{"formula": "HZO", "sg": "Pc, no. 7", "case": "Ti_Hf–F_O complex, polar orthorhombic phase, Hf and Zr in alternate (001) planes, charge -1, spin 1, on the O site with 2 Hf and 1 Zr at a mean 2.11 Å, about C1 symmetry, nucleus: Ti with 6 O at 2.16 to 2.40 Å and 1 F at 2.19 Å, part of the defect and with the most spin", "xc": "HSE06", "remark": "transition-metal guests' couplings missed their lab check; much of the isotropic part may be the PAW potential's error; the orbital term is left out, and may be large", "⁴⁷Ti hyperfine matrix eigenvalue with the smallest absolute value [MHz]": 37.8, "⁴⁷Ti hyperfine matrix eigenvalue with the second-largest absolute value [MHz]": 43.9, "largest-magnitude principal value of the ⁴⁷Ti hyperfine tensor [MHz]": 46.0, "core-polarization contribution to the ⁴⁷Ti isotropic hyperfine coupling [MHz]": 51.2}
{"formula": "clean m-HfO2(-111)", "case": "one impact of a neutral 25 eV Ar atom, incident 30° off normal, on a line 0.55 Å from Hf 1.2 Å below the top and 1.68 Å from O 0.6 Å below the top, slab at 0 K, depth measured down from the highest host atom, negative above it", "xc": "r²SCAN molecular dynamics", "remark": "one trajectory, not a mean", "instantaneous penetration depth of the projectile at 1.2 fs [Å]": -2.73, "instantaneous penetration depth of the projectile at 7.1 fs [Å]": -2.16, "instantaneous penetration depth of the projectile at 13 fs [Å]": -1.60, "instantaneous penetration depth of the projectile at 18.9 fs [Å]": -1.04, "instantaneous penetration depth of the projectile at 24.9 fs [Å]": -0.52, "instantaneous penetration depth of the projectile at 30.2 fs [Å]": -0.24}
{"formula": "4H-silicon carbide", "case": "Cd_Si, 4H polytype, charge 0, spin 1, on the hexagonal site of Si, about Cs symmetry, nucleus: Cd with 4 C at 2.11 to 2.20 Å, part of the defect, 2.18 Å from the atom with the most spin", "xc": "HSE06", "remark": "the isotropic part lacks core polarization", "¹¹¹Cd principal hyperfine coupling of smallest magnitude [MHz]": 284, "middle-magnitude eigenvalue of the ¹¹¹Cd hyperfine tensor A [MHz]": 286, "largest-magnitude principal value of the ¹¹¹Cd hyperfine tensor [MHz]": 411}
{"formula": "m-zirconia", "case": "Te_O, charge +1, spin 1/2, on the O site with 3 Zr at a mean 2.09 Å, about C1 symmetry, nucleus: O with 3 Zr at 2.05 to 2.18 Å, 3.24 Å from the atom with the most spin", "xc": "r²SCAN on HSE06 geometries", "remark": "this charge is never the stable one; in a test radical the isotropic part was over 25% off the all-electron value", "isotropic hyperfine parameter a for ¹⁷O [MHz]": -7.26, "¹⁷O anisotropic HFCC A_aniso (A∥ = A_iso + 2A_aniso) [MHz]": -2.78}
{"formula": "the reaction TiBr4* + H* → TiBr3* + HBr* on Si-terminated C54-TiSi2(111) precovered with 17.6 H per nm²", "case": "1.36 nm² cell", "xc": "optB88-vdW//rev-vdW-DF2", "remark": "the same calculation in rev-vdW-DF2 missed its lab check on clean surfaces' barriers; the surface itself rearranges; an adsorbed state may be short-lived; the layer has a lower arrangement that the search missed; the barrier may be too high, as the path starts above the reactants' lowest state; the layer rearranges into a higher form than its reference, and a lower one may exist; the search may have missed a lower arrangement of the layer; may include a further rebuilding of the surface; the path's real top is probably higher; only an estimate, as no saddle converged", "activation barrier with respect to the separately adsorbed reactants [eV]": 2.37}
{"formula": "Ru(0001) with 0.25 ML of O in hcp hollows, (2×2)", "case": "band of the antisymmetric Ru-C stretch of CH bonded to two C and Ru (mixed with the skeletal bend at CH bonded to two C and Ru; 2 modes per cell) at the reacting site after the step RuCp2 → Ru(C5H5)* + C5H5*, A_cell = 1.0 nm²", "xc": "r²SCAN+rVV10", "remark": "such values missed their lab check in r2SCAN+rVV10; the product may have lower forms", "intensity-weighted mean harmonic frequency [cm-1]": 384, "harmonic frequency of the deuterated isotopologue (D replacing H) [cm-1]": 362}
{"formula": "tetragonal hafnium silicate", "sg": "I41/amd, no. 141", "case": "H_i–Y_Hf complex, charge 0, atom: Si with 4 O at 1.60 to 1.69 Å, 2.2 Å from the defect", "xc": "HSE06 ΔSCF on r²SCAN geometries", "remark": "such values missed their lab check; the frozen core may make Si's shifts 10 to 20% too large", "Si 2p core-level binding energy shift from the defect-free crystal [eV]": 0.58}
{"formula": "α-cristobalite SiO2(101) with a single-silanol surface concentration of 4.9 × 10¹⁴ cm⁻²", "case": "reaction OH* + NH3 → NH2* + H2O (surface group's replacement), lateral cell size 1.63 nm²", "xc": "HSE06-D3(BJ)//r²SCAN+rVV10 with a CCSD(T) cluster correction", "remark": "not checked against measurements; a higher saddle may lie on the way", "E(TS) − E(adsorbed reactants) [eV]": 1.90, "energy of the transition state with respect to the infinitely separated reactants [eV]": 1.20, "E(TS) − E(adsorbed products) [eV]": 1.44}
{"formula": "reaction of Pt(CH3O)(CH3)(CO)2 with CH3OH to form Pt(CH3O)2(CO)2 and CH4 in the gas phase", "xc": "CCSD(T)//ωB97X-D3(BJ)", "remark": "the same calculation in ωB97M-V missed its lab check on transition metals' reaction enthalpies", "ΔH_r(T = 298 K) [kJ mol⁻¹]": 3.1}
{"formula": "bare amorphous Al2O3", "case": "one impact of a neutral 50 eV Ar atom, incident along the normal, on a line that passes 0.79 Å from O 0.6 Å below the top and 0.88 Å from Al 1.2 Å below the top, slab at 0 K, depths below the host's highest atom, negative above it", "xc": "r²SCAN molecular dynamics", "remark": "one trajectory, not a mean; a learned potential made the glass", "instantaneous penetration depth of the projectile at 31.6 fs [Å]": 0.48, "instantaneous penetration depth of the projectile at 52.6 fs [Å]": 0.62, "instantaneous penetration depth of the projectile at 79.8 fs [Å]": 0.33, "instantaneous penetration depth of the projectile at 101.3 fs [Å]": -0.12, "instantaneous penetration depth of the projectile at 139.3 fs [Å]": -1.07, "instantaneous penetration depth of the projectile at 157.9 fs [Å]": -1.55}
{"formula": "zinc-blende gallium arsenide", "sg": "F-43m, no. 216", "case": "Ca diffusing interstitially, path: the lowest for long-range travel, charge +2", "xc": "HSE06", "remark": "the same calculation in r2SCAN missed its lab check", "lowest principal component of the activation elastic dipole tensor, transition state minus the orientation average of the ground state (positive if the crystal expands) [eV]": -5.9, "middle eigenvalue of ΔP = P_saddle − ⟨P_ground state⟩, with ⟨ ⟩ the average over orientations (positive for lattice expansion) [eV]": 7.9, "largest principal value of the saddle-point elastic dipole tensor relative to the orientationally averaged ground-state dipole tensor (positive for lattice expansion) [eV]": 7.9}
{"formula": "V segregant at the coincidence interface between Mo(110) and β-Si3N4(0001)", "case": "1 solute per 1.05 nm², 15:2 surface unit cell match, twist angle 19.5°, Si3N4 strain 3.6% and 1.5%", "xc": "r2SCAN", "remark": "not checked against measurements; an idealized interface, with no sites tried inside the Si3N4; the fracture surfaces are metastable; the parted face has a broken bond, near which the guest sits; includes a transfer of charge that parted faces wouldn't have", "ΔE_seg^s, bulk Mo substitutional site → Si3N4 fracture surface (negative if segregation is favored) [eV]": -2.29}
{"formula": "second transition state in the aqueous cleavage of the B-O bond of BF2-OSi(OH)3 (a cluster model of borosilicate glass) by HF with H3PO4", "case": "3 further explicit waters, etchant at 1 mol/L, its parts already together, associative path; at this point: H transfer", "xc": "ωB97M-V/SMD//B3LYP-D4", "B-O WBO (bond to leaving group)": 0.64, "IAO partial charge of the central B [e]": 1.08, "IAO charge q(O) of the leaving atom [e]": -0.80}
{"formula": "the reaction Al(CH3CH(CH2)CH3)3* + CuI* → Al(CH3CH(CH2)CH3)3I* + Cu* on Al/Cu-terminated η2-CuAl(001) (axes b < c < a)", "xc": "harmonic transition-state theory on optB88-vdW//rev-vdW-DF2", "remark": "the same calculation in rev-vdW-DF2 missed its lab check on barriers; only an estimate, as no saddle converged", "log10(k_rev/s⁻¹) at 300 °C, per site at unit coverages": 11.7}
{"formula": "dissociation of adsorbed SiCl4 into adsorbed SiCl3 and adsorbed Cl on the Si-terminated (011) surface of MnP-type RhSi (b < a < c setting) precovered with 20.2 Rh per nm²", "case": "lateral cell area: 1.58 nm²", "xc": "optB88-vdW//rev-vdW-DF2", "remark": "the same calculation in rev-vdW-DF2 missed its lab check on clean surfaces' barriers; the saddle is mainly another motion than the bond's breaking; it binds differently on the clean surface", "ΔE_TS relative to the clean surface (gas-phase reference for both) [eV]": -1.03}
{"formula": "gallium zinc oxide (amorphous, 1 Ga per 1 Zn)", "case": "Zn atom (bonded to 4 O; 3.65 Å from the defect) at interstitial H (charge -1; as a hydroxyl; nearest metals Zn at 2.5 Å, Ga at 2.6 Å, Ga at 2.6 Å, Zn at 2.7 Å and Zn at 2.9 Å)", "xc": "r2SCAN", "remark": "such values missed their lab check; a learned potential made the glass; metals trap two of the electrons; the sign means little, as η is near 1", "⁶⁷Zn C_Q [MHz]": -27.3, "asymmetry parameter η of the electric field gradient tensor": 0.98}
{"formula": "Cu substituting for Sn in free-standing monolayer 1T-SnS2", "xc": "HSE06", "remark": "a charge is only barely stable; such values missed their lab check", "trap level E_t − E_v (-2/-1) [eV]": 2.42, "trap depth E_c − E_t (-2/-1) [eV]": 0.11, "ε(-1/-2) vs. vacuum [eV]": -5.02}
{"formula": "polar orthorhombic Hf0.5Zr0.5O2 (space group 29) with cation-site Lu at 6.25% and compensating O vacancies on 1.56% of the O sublattice", "case": "film constrained in plane to the (111) net of the polar phase, biaxially strained by -2%, own lowest-energy orientation, alloy modeled by one Hf15Zr15Lu2O63 SQS", "xc": "r²SCAN+rVV10", "mean atomic charge of Lu from Bader analysis [e]": 2.20, "mean atomic charge of Hf from Bader analysis [e]": 2.72, "mean atomic charge of Zr from Bader analysis [e]": 2.68, "mean atomic charge of O from Bader analysis [e]": -1.36}
{"formula": "cubic tantalum", "sg": "Im-3m, no. 229", "case": "H in an interstitial site at the mixed dislocation with b = (1/2)⟨111⟩ and a 71° angle between line and Burgers vector, b = 1/2⟨111⟩, ξ ∥ ⟨111⟩, (110) glide plane, defect repeated periodically every 8.5 Å along the line", "xc": "PBEsol", "remark": "the same calculation in r2SCAN missed its lab check", "binding energy to the dislocation (positive = attractive) [eV]": 0.18}
{"formula": "Zn at the Σ13 (431)[-111] STGB in fcc Cu", "case": "solute coverage of one atom per 0.98 nm²", "xc": "RPBE", "remark": "only its sign in r2SCAN was checked against measurements", "ΔW_sep per solute atom (Rice-Wang), as-cleaved solute site, negative for embrittlement [eV]": -0.03}
{"formula": "H2 adsorbed on Mo(110) precovered with 1.7 PhMe per nm²", "case": "lateral cell area: 1.75 nm²", "xc": "rev-vdW-DF2", "remark": "this method missed its lab check on clean surfaces; the search may have missed a lower arrangement of the layer", "adsorption energy E_ads (negative = bound) [eV]": -0.34}
{"formula": "transition state of the gas-phase protolysis Pt(CH3)2(cod) + CH3CH(CH3)OH → Pt(CH3CH(CH3)O)(CH3)(cod) + CH4", "case": "singlet path; cod: 1,5-cyclooctadiene", "xc": "ωB97X-D3(BJ)", "bond-breaking Pt···C distance [Å]": 2.40, "Mayer bond order (MBO) of the Pt–C bond being broken": 0.49, "bond-breaking H···O distance [Å]": 1.24, "Mayer bond order (MBO) of the H–O bond being broken": 0.40, "Pt-O distance (forming bond) [Å]": 2.26, "forming-bond Pt-O Mayer BO": 0.29}
{"formula": "reaction CoCp(CO)2* → Co(CO)2* + (Cp)* on Co/Si-terminated CoSi(100) precovered with 1.9 (Cp) per nm²", "case": "lateral cell area: 1.56 nm²", "xc": "harmonic transition-state theory on RPBE//rev-vdW-DF2", "remark": "an adsorbed state may be short-lived; the barrier may be far too high, as the path may not begin at the reactant's lowest pose; may be too fast, as any rise to the separated fragments isn't counted", "decadic logarithm of the forward rate coefficient in s⁻¹ at 200 °C": 4.8, "decadic logarithm of the forward rate coefficient in s⁻¹ at 300 °C": 6.5, "decadic logarithm of the forward rate coefficient in s⁻¹ at 400 °C": 7.6}
{"formula": "amorphous In-Zn oxide (In:Zn = 1:1)", "case": "O atom (neighbours Zn at 2.03 Å (which has 4 O), In at 2.12 Å (6 O), In at 2.12 Å (5 O), In at 2.54 Å (5 O)), defect-free, quenched sample 5, 1 eV broadening, energy scale calibrated to ZnO's measured peak", "xc": "r²SCAN with half a core hole", "remark": "such values missed their lab check; a learned potential made the glass", "O K-edge onset energy (σ = 0.25 Mb) [eV]": 531.12, "O K-edge absorption centroid position in the 528–548 eV window [eV]": 538.53, "O K-edge XAS peak position (1st of 3 peaks) [eV]": 533.5, "energy of the 2nd of 3 peaks in the O K-edge XANES [eV]": 538.5, "energy of the 3rd of 3 peaks in the O K-edge XAS spectrum [eV]": 541.9}